DFT results

Task: estimate the r2SCAN meta-GGA result for ScNi5 (P6/mmm).
Answer: incompressibility 178 GPa

Task: estimate the r2SCAN meta-GGA result for orthorhombic ordered Hf0.75Zr0.25N (Cmmm).
Answer: incompressibility 277 GPa

Task: estimate the r2SCAN meta-GGA result for La17FeSn6O36 (P1).
Answer: incompressibility 85 GPa

Q: What does r2SCAN meta-GGA give for MgV2O5 (Cmcm)?
A: The incompressibility is 111 GPa.

Q: What does r2SCAN meta-GGA give for monoclinic strontium titanium oxide Sr2Ti6O13 (C2/m)?
A: The incompressibility is 140 GPa.

Task: estimate the r²SCAN+rVV10 result for orthorhombic barium gold tin sulfide BaAu2SnS4 (C222_1).
Answer: incompressibility 38 GPa

Task: estimate the r2SCAN meta-GGA result for orthorhombic Cd2GeO4 (Pnma).
Answer: incompressibility 49 GPa

Q: What does r²SCAN+rVV10 give for orthorhombic MgCuAl3 intermetallic (Pnma)?
A: The incompressibility is 84 GPa.

Task: estimate the r2SCAN meta-GGA result for CaZnTi2O6 (R3).
Answer: incompressibility 162 GPa

Q: What does r2SCAN meta-GGA give for orthorhombic titanium tantalum boride TiTaB3 (Cmcm)?
A: The incompressibility is 279 GPa.

Q: What does r2SCAN meta-GGA give for cubic magnesium hafnium fluoride MgHfF6 (Fm-3m)?
A: The incompressibility is 83 GPa.

Task: estimate the r²SCAN+U result for monoclinic lanthanum nickel oxide La2Ni2O5 (C2/c).
Answer: incompressibility 136 GPa

Q: What does r2SCAN meta-GGA give for Ba12NiRu3O28 (P1)?
A: The incompressibility is 69 GPa.

Q: What does DFT (PBEsol) give for Ruddlesden-Popper Sr3Mo2O7 (I4/mmm)?
A: The incompressibility is 163 GPa.

Q: What does r2SCAN meta-GGA give for monoclinic Ag8In3 intermetallic (P2_1/m)?
A: The incompressibility is 90 GPa.

Task: estimate the r2SCAN meta-GGA result for monoclinic CaPt2In3 intermetallic (C2/m).
Answer: incompressibility 89 GPa

Q: What does r2SCAN meta-GGA give for PbGa8Si7O28 (P1)?
A: The incompressibility is 119 GPa.

Q: What does r²SCAN+rVV10 give for In2AlP3 (Cc)?
A: The incompressibility is 77 GPa.

Task: estimate the r²SCAN+rVV10 result for rhombohedral thallium sulfide Tl2S3 (R-3m).
Answer: incompressibility 41 GPa

Q: What does r2SCAN meta-GGA give for monoclinic scandium tin telluride Sc2SnTe4 (C2/m)?
A: The incompressibility is 37 GPa.

Q: What does r²SCAN+D4 give for rhombohedral Sb4Te3 (R-3m)?
A: The incompressibility is 32 GPa.

Q: What does r²SCAN+rVV10 give for SrAg2GeSe4 (I222)?
A: The incompressibility is 45 GPa.

Q: What does r2SCAN meta-GGA give for columbite CdNb2O6?
A: The incompressibility is 143 GPa.

Q: What does r2SCAN meta-GGA give for Sc3TcGa2 (Cmmm)?
A: The incompressibility is 101 GPa.